Computed values

DFT (LDA) predicts that cubic (B1) Al₀.₆₇Sc₀.₃₃N with 4.17% cation-site Ti and 4.17% anion-site C substitution (stress-free, one quasi-random Al30Sc16Ti2C2N46 cell) (remark: not checked against measurements) has a lattice parameter a of 4.191 Å.
r2SCAN+rVV10 gives (Mg, Ta)-codoped w-AlN with Mg on 33.3% and Ta on 16.7% of cation sites (stress-free, one quasi-random Al24Mg16Ta8N48 cell) (remark: not checked against measurements) a lattice parameter a of 3.277 Å and a c of 4.992 Å.
DFT (r2SCAN) predicts that layered hexagonal (held flat) GaN with Gd on 8.33% of the cation sites (clamped to the wurtzite phase's (0001) plane at -2% biaxial strain, one quasi-random Ga44Gd4N48 cell) (remark: not checked against measurements) has a lattice parameter a of 3.177 Å and a c of 5.746 Å.
DFT (r2SCAN) gives rutile tin(IV) oxide (P4₂/mnm) a lattice parameter a of 4.765 Å and a lattice constant c of 3.207 Å. In experiments on it, a = 4.74 Å.
DFT-PBEsol predicts that (Zn, Hf)-codoped w-GaN with Zn on 16.7% and Hf on 16.7% of cation sites ((0001) film at 0% biaxial strain, one quasi-random Ga32Zn8Hf8N48 cell) (remark: not checked against measurements) has a lattice parameter a of 3.261 Å and a c of 5.220 Å.
DFT (r2SCAN) gives WHfSi (Pnma) (axes b < a < c) a lattice parameter a of 6.905 Å, a b of 3.502 Å and a lattice constant c of 8.158 Å.
DFT-PBEsol predicts that rock-salt AlN co-doped with 25 at.% Zn and 25 at.% Ti (cation basis) (stress-free, one quasi-random Al24Zn12Ti12N48 cell) (remark: not checked against measurements) has a lattice parameter a of 4.165 Å.
DFT-PBEsol predicts that wurtzite Al0.75Sc0.25N with Ga on 8.33% of the cation sites ((0001) film at -3% biaxial strain, one quasi-random Al32Sc12Ga4N48 cell) (remark: not checked against measurements) has a lattice parameter a of 3.132 Å and a c of 5.170 Å.
DFT (LDA) predicts that (Zn, Hf) co-doped layered hexagonal AlN with 4.17% Zn and 4.17% Hf on the cation sites, layers held flat (stress-free, one quasi-random Al44Zn2Hf2N48 cell) (remark: not checked against measurements) has a lattice parameter a of 3.299 Å and a c of 4.153 Å.
DFT-PBEsol gives Eu-substituted polar orthorhombic Hf₀.₅Zr₀.₅O₂ with Eu on 6.25% of cation sites and 1.56% of the O sites vacant to compensate it (stress-free, one quasi-random Hf15Zr15Eu2O63 cell) (remark: not checked against measurements) a lattice parameter a of 5.261 Å, a lattice parameter b of 5.054 Å and a c of 5.089 Å.
DFT-PBEsol predicts that strontium digallide (P6/mmm) has a lattice parameter a of 4.294 Å and a lattice constant c of 4.696 Å. Experiment gives SrGa2 (P6/mmm) a = 4.345 Å (AlB2 type).
DFT (LDA) gives zincblende ZnO with 33.3% Be cation substitution (stress-free, one quasi-random Zn32Be16O48 cell) (remark: not checked against measurements) a lattice parameter a of 4.240 Å.
DFT-PBEsol predicts that wurtzite-structure GaN with 41.7% of its cation sites occupied by Lu (stress-free, one quasi-random Ga28Lu20N48 cell) (remark: not checked against measurements) has a lattice parameter a of 3.405 Å and a c of 5.286 Å.
DFT (LDA) gives Ruddlesden-Popper Ba2ZrO4 ((001) film at -2% biaxial strain, space group Cmce, the ideal Ruddlesden-Popper cell's axes a ≤ b) (remark: not checked against measurements) a lattice parameter a of 4.058 Å, a b of 4.058 Å, a lattice constant c of 13.430 Å, a V_cell/Z of 110.60 Å³ and a ⟨B–X–B⟩ angle (B = octahedral cation, X = bridging anion) of 172.9 °.
DFT-PBEsol predicts that (Mg, Si)-codoped w-AlN with Mg on 25% and Si on 25% of cation sites (stress-free, one quasi-random Al24Mg12Si12N48 cell) (remark: not checked against measurements) has a lattice parameter a of 3.134 Å and a c of 4.992 Å.
DFT-PBEsol predicts that polar orthorhombic HfO₂ (space group Pca2_1) with 3.12% of the cations replaced by Y and 3.12% by Nb (stress-free, one quasi-random Hf30YNbO64 cell) (remark: not checked against measurements) has a lattice parameter a of 5.233 Å, a lattice parameter b of 5.023 Å and a c of 5.048 Å.